First-principles data

decomposition of Cl₂* to 2 Cl* on Si-terminated NiSi₂(111) was studied in harmonic transition-state theory on rev-vdW-DF2 (remark: this method missed its lab check on barriers; no saddle, as the path falls straight to the products; a reactant or product has no intact minimum), where its log10 of the backward rate constant in s⁻¹ (300 °C, per site at unit coverages) equals -18.7. Within harmonic transition-state theory on r²SCAN+rVV10//rev-vdW-DF2, splitting of surface-bound Ru(CH₂C(CH)CH₂)(CO)₃ into surface-bound Ru(CO)₃ and CH₂C(CH)CH₂ on ruthenium(101̄1) (remark: the same calculation in rev-vdW-DF2 missed its lab check on barriers; a ligand is bound by another atom than usual; only an estimate, as no saddle converged) is found to have a log10 of the backward rate constant in s⁻¹ (300 °C, per site at unit coverages) of 8.4. Within harmonic transition-state theory on RPBE//rev-vdW-DF2, the reaction Al(CH3CH(CH2)CH3)* + H* → Al* + CH3CH(CH3)CH3* on Al-terminated Al3Ta(110) is found to have a log10 of the backward rate constant in s⁻¹ (300 °C, per site at unit coverages) of -5.8. the elementary step CH₂NC* → CH₂* + CN* on the Mo/N termination of β-Mo₂N(001) was studied in harmonic transition-state theory on rev-vdW-DF2 (remark: this method missed its lab check on barriers), where its log10 of the backward rate constant in s⁻¹ (300 °C, per site at unit coverages) equals -1.1.